Simulation summary

Formula; Space group; Case; Functional; Result
LaIrAl (010); No. 62; slab thickness = 4.2 Å; r²SCAN+SOC; vacuum work function 2.18 eV
Ag3Sn; No. 194; -; rev-vdW-DF2; density of states within about 0.2 eV of the Fermi energy 0.275 states/eV per atom